compound; symmetry; system; method; E_vac − E_F [eV]
Mn3Al2B2; Cmmm; (100)-oriented surface, 7.1 Å film; r2SCAN; 4.18